Simulation summary

Crystal, Symmetry, Case, Theory, Remark, Result, lab value
ordered Al0.5In0.5, "R-3m, #166", -, DFT (PBEsol), "doubtful: the k-mesh, or the interpolation on it, may be too coarse", electronic density of states near the Fermi level (within about 0.4 eV) 0.348 states/eV per atom, -
NaAlSi(100) surface, "P4/nmm, #129", film thickness 16.4 Å, PET-MAD-S 1.6 (machine-learned potential), -, specific surface energy 0.70 J/m^2, -
ordered InTe0.5Se0.5, "Pmn21, #31", "two-dimensional (2D) nanosheet, 1-layer-thick film", r2SCAN+D3(BJ), -, cleavage energy E_cl 0.24 J/m^2, -
GaAlN2, Cm, -, PBE+D3, doubtful: it includes the strain energy of another functional's geometry, formation energy from the elements -1.04 eV/atom, -
ordered Al0.75In0.25Sb, "P-43m, #215", -, HSE06@PBE, -, computed largest gap near E_F 1.506 eV; computed energy gap between occupied and unoccupied states 1.506 eV, -
indium(III) nitride (InN), "F-43m, #216", "(110) surface plane, film thickness 7.1 Å", r2SCAN+D3(BJ), -, computed E_g 0.82 eV, "bulk InN (zincblende, F-43m): band gap 0.61 eV (direct)"
WSSe, "Cm, #8", -, PBE+D3(BJ), -, a 25.57 angstrom; lattice parameter b 3.215 angstrom; unit-cell edge length c 5.564 angstrom; ρ 8.777 g cm⁻³; nearest-neighbor distance averaged over all atoms 2.449 angstrom; angle between the a and c axes of the conventional cell 102.6 °, -
CdMg2Zn2Te5, "Pm, #6", -, PBE+D3, -, electron effective mass m* 0.11 mₑ, -
Mg2FeNiF8, "Immm, #71", -, LDA+U, -, largest local magnetic moment (spin contribution) 3.639 Bohr magnetons, -
Al5InP3As3(010) surface, "Cm, #8", film thickness 6.0 Å, DFT-LDA, doubtful: it includes the strain energy of another functional's geometry, specific surface energy 1.01 J/m^2, -
BiSb, R3m, "(11-20) surface, 8.9 Å film", DFT (PBEsol), doubtful: the gap is so narrow that the bands may be crossed or inverted, computed E_g 0.12 eV, -
ordered Si0.5Ge0.5O2(010) surface, "Cmmm, #65", film thickness 9.3 Å, LAK, -, ionization energy 7.92 eV, -
ordered Ba0.5Sr0.5(010) surface, "Cmmm, #65", film thickness 10.1 Å, DFT (PBEsol), -, nearest-neighbor distance averaged over all atoms 4.075 angstrom; slab thickness between the outermost nuclei 6.742 angstrom; smallest interatomic separation 4.014 angstrom, -
ordered Ta0.6Nb0.4C, "C2/m, #12", -, DFT (PBEsol), -, formation energy from the elements -0.66 eV/atom, -
Mg2SiGeO6, "Cm, #8", -, DFT (PBEsol), -, harmonic mean of the directional hole effective masses 2.727 mₑ; G_H 75.48 GPa; Young's modulus E in the Hill approximation 189.5 GPa; max. Γ phonon freq. (computed cell) 989.5 cm-1; mixing energy relative to MgSiO3 and MgGeO3 in the C2/m structure 10.61 meV/atom; ν (Hill average) 0.255, -
aluminium arsenide (AlAs), -, "film, in (110) orientation,, roughly 10 Å in thickness, outermost As sites occupied by P", rSCAN, -, ionization energy 5.73 eV, -
CaZnF4, "Cmmm, #65", "substitutional Ag impurity at the Ca site (Ag(Ca)), 1/4 substitution", PET-OMat-S (machine-learned potential), -, ΔE_sub 8.47 eV, -
Be6ZnCdO8, Imm2, -, vdW-DF, -, harmonic mean of the directional hole effective masses 1.398 mₑ, -
ordered Sn0.5Si0.5O2, "Pmn21, #31", -, MACE-MPA-0 (machine-learned potential), -, average volume per atom 10.2 Å3/atom, -
In2GaAlO6, R3, "neutral In vacancy (site 1 of 2), 40-atom cell", DFT (PBEsol), -, net magnetic moment of the simulation cell (spin only) 2.998 Bohr magnetons; largest local magnetic moment (spin contribution) 0.385 Bohr magnetons, -
LiPd2Sb, Fm-3m, "(110) surface, 6.8 Å film", DFT (PBE), -, specific surface energy 0.73 J/m^2, -
copper cobalt sulfide (CuCo2S4), "Fd-3m, #227", -, DFT (PBEsol), -, electronic density of states near the Fermi level (within about 0.4 eV) 0.490 states/eV per atom, -
BiTaNbGe2Sb, Imm2, -, r2SCAN meta-GGA, -, electronic density of states near the Fermi level (within about 0.4 eV) 0.267 states/eV per atom, -
In2Ga3P2As3, "Cm, #8", -, PET-OMat-S (machine-learned potential), -, "aggregate compressional wave velocity V_P 4.647 km/s; speed of sound (shear waves, polycrystal) 2.675 km/s; elastic-constant Debye temperature T_D 303.5 K", -
In3Ga2P4As, R3m, "(11-20) surface, 4.1 Å film", DFT (PBE), -, electron affinity (EA) 3.65 eV, -
Hf2TiS3Se3, "Cm, #8", -, HSEsol, -, computed E_g 0.86 eV, -
In6Se5S, "Cm, #8", -, rev-vdW-DF2, doubtful: the gap is so narrow that the bands may be inverted, harmonic mean of the directional hole effective masses 0.077 mₑ, -
ordered Si0.5Ge0.5(100) surface, "Pmma, #51", 9.9 Å film with H-terminated surfaces, HSE06@PBE, -, ionization energy 4.88 eV, -
rock-salt titanium monocarbide(110) surface, -, film thickness 9.2 Å, DFT-LDA, -, electronic density of states near the Fermi level (within about 0.2 eV) 0.398 states/eV per atom, -
Hg6SSe2Te3, "P3m1, #156", "neutral S-on-Se antisite defect (S(Se)) (site 2 of 2), periodic cell with 36 atoms", HSE06 hybrid DFT, -, computed energy gap between occupied and unoccupied states 0.000 eV, -
AuTlI4, "P21/c, #14", "two-dimensional (2D) nanosheet, 1-layer-thick film", DFT (PBEsol), -, ionization energy 5.95 eV, -
1T-hafnium disulphide, -, "two-dimensional (2D) nanosheet, 2 monolayers", DFT (PBE), -, harmonic mean of the directional hole effective masses 0.259 mₑ, -